First-principles data

With HSE06, we obtain for Ra2CaPoO6 (Fm-3m) a computed band gap of 3.12 eV.
With r2SCAN+rVV10, we obtain for C<sub>27</sub>H<sub>24</sub>FeN<sub>2</sub> (P1, no. 1) an electron density of states mass of 6.6 m_e, an effective density of conduction states at 300 K of 4.2e+20 per cm³, a distance to the next conduction band of 0.48 eV, a hole mass of 24 m_e, a hole density of states mass of 13 m_e and an effective density of valence states at 300 K of 1.2e+21 per cm³.
Calculations on Y11Ir4Zn9 (Cmmm) with r²SCAN yield a plasma frequency of 2.61 eV, a rms Fermi velocity of 3.27 ×10⁵ m/s, a resistivity times mean free path of 26.2 ×10⁻¹⁶ Ω m², a lowest plasma frequency of 1.54 eV, a highest plasma frequency of 3.86 eV and a resistivity times mean free path along best axis of 13.4 ×10⁻¹⁶ Ω m².
Calculations on Rb<sub>2</sub>ReF<sub>7</sub> (C2/c, no. 15) with r2SCAN shifted to the HSE06 gap yield a refractive index at 589 nm (along a) of 1.52, a refractive index at 589 nm (along b) of 1.56 and a refractive index at 589 nm (perpendicular to the ab plane) of 1.56.